Simulation summary

According to PBEsol, caesium lead triiodide (CsPbI₃) (space group Pm3̄m) has an elastic constant C44 of 3.50 GPa, a Poisson's ratio (Hill) of 0.311, a speed of sound (longitudinal, polycrystalline) of 2.349 km/s, a polycrystalline shear wave velocity of 1.229 km/s and a Debye temperature (elastic) of 112.2 K.
According to SevenNet-0 (machine-learned potential), C1 Ge3 (space group C2/m) ((010) plane strained biaxially by -1%) has a volume of 17 Å3/atom.